Simulation summary

Crystal, Symmetry, Theory, Formation enthalpy [eV per atom], measured
AlBaHSn, P3m1, r2SCAN, -0.62, -
Ba2OTe, P4/nmm, r²SCAN+rVV10, -2.52, -
LuPd4Yb3, Im-3m, r2SCAN, -0.85, -
Br2S2, Aea2, r²SCAN+rVV10, -0.05, -
Ca5Pt3, I4/mcm, r2SCAN, -0.84, -
MgSe2Tl2, P-4m2, r²SCAN+rVV10, -0.77, -
CuRbSe, Cmcm, r²SCAN+rVV10, -0.74, -
Bi3CsSe5, Pnma, r²SCAN+rVV10, -0.68, -
AlO(OH), Pmn21, PBEsol, -2.37, "Al2O3(H2O) (amorphous): formation enthalpy = -2009 kJ/mol, or -2.603 eV/atom (298.15 K)"
B2CdCu2O6, P2_1/c, r2SCAN, -1.69, -
AlBaLi4, P-3m1, r2SCAN, -0.06, -
O5Rb2Th2, C2/m, PBE, -2.91, -
β-ClNZr, -, HSE06+D3, -2.07, -
NH4Cl, P-43m, r²SCAN+rVV10, -0.71, "NH4Cl (sal ammoniac, Pm-3m): formation enthalpy = -75.15 kcal/mol"
DyTl3, Pm-3m, r2SCAN, -0.29, "formation enthalpy = -32.6 kcal/mol (AuCu3 type, 298 K, DTA)"
Li6MoN4, P4_2/nmc, HSE06, -0.76, -
beta-Hf2O9P2, -, r2SCAN, -3.12, -
Mg3Ru2, P4_132, r2SCAN, -0.14, -
F6HfTl2, F-43m, r2SCAN, -3.10, -
PdSSn, R3, HSE06, -0.56, -
alpha-ThC2, C2/c, r²SCAN+rVV10, -0.40, "formation enthalpy = -117.2 kJ/mol (monoclinic, 298 K)"
AsNdTe, Pnma, r²SCAN+rVV10, -1.45, -
BF8N, P-43m, optB86b-vdW, -1.51, -
Br2Te, Cmcm, r²SCAN+D4, -0.19, -
CaH3Rh, Pm-3m, r2SCAN, -0.65, -
Ge4I2Te3, P-3m1, r²SCAN+D4, -0.10, -
CaGeP2S6, R3, r²SCAN+rVV10, -0.72, -
Cl3I, P-1, rev-vdW-DF2, -0.35, formation enthalpy = -89.29 kJ/mol (298 K)
H4Pd3, Pm-3m, r2SCAN, -0.03, -
Al2BC, R-3m, r2SCAN, 0.19, -
Al2BeO4, R32, r2SCAN, -3.09, "Al2BeO4 (chrysoberyl, Pnma): formation enthalpy = -2298.5 kJ/mol, or -3.4032 eV/atom (298 K)"
CuLuPbS3, Cmcm, r²SCAN+rVV10, -1.29, -